formula & space group & functional & real part of the relative permittivity at 633 nm & imaginary dielectric function ε$_2$(633 nm) \\
\hline
tetragonal Mg$_4$Pd$_5$Al & P4/mmm, No. 123 & r²SCAN & -9.6 & 7.5 \\
cubic CuPd$_4$Se$_8$ & F$\bar{4}$3m, No. 216 & r²SCAN & 3.0 & 23 \\
orthorhombic La$_2$PdCu$_3$ & Fmmm, No. 69 & r²SCAN & -4.4 & 7.7 \\
monoclinic La$_2$Cu$_2$Ag$_3$ & C2/m, No. 12 & r²SCAN & -5.7 & 16 \\